Calculated properties

KMnCl3 [P2_1/m, no. 11] by GGA-PBEsol (remark: not the ground state; doubtful) => CBM effective mass 3.06 mₑ
CsBr [P6_3/mmc, no. 194] by r²SCAN => E_f -2.10 eV per atom; vs expt.: CsBr (Pm-3m): formation enthalpy = -400 kJ/mol (298 K)
Zr2InN(11-20) [R-3m, no. 166], 9.8 Å film by vdW-DF3-opt2 => WF 3.64 eV
ScAlTiO5 [Cmc2_1, no. 36], Cl_O defect (site 1 of 5), 1 in 30 by HSE => calculated maximum bandgap in the neighbourhood of the Fermi energy 3.271 eV, calculated HOMO-LUMO energy gap ΔEHL 1.748 eV, net spin magnetisation per cell 1 μB, maximum spin magnetic moment on a single atom 0.724 μB
HfPtS2Se2 [P-3m1, no. 164], neutral Hf_Pt defect, 24-atom cell, from the pure elements by PET-OMat-S (machine-learned potential) (remark: doubtful: it includes the strain energy of another functional's geometry) => ΔEf -2.07 eV
ZrAgZnSn [Pmmm, no. 47], Cd_Sn defect, 1 in 8 by GGA-PBEsol => density of states N(E) averaged over approximately EF ± 0.4 eV 0.408 states/eV per atom
Sc2PbZrO6 [R3], Mg substituting for Sc (site 2 of 2), 1 in 8 by HSE (remark: doubtful) => net spin magnetisation per cell 0.000 μB, maximum spin magnetic moment on a single atom 0.000 μB
1T-SnSe2 [P-3m1, no. 164], Ca_Sn defect, 1 in 9 by rVV10 => calculated HOMO-LUMO energy gap ΔEHL 0.000 eV